DFT results

compound  symmetry  method  formation energy [eV/atom]
Na2SnSi  C2/c  DFT (r2SCAN)  -0.1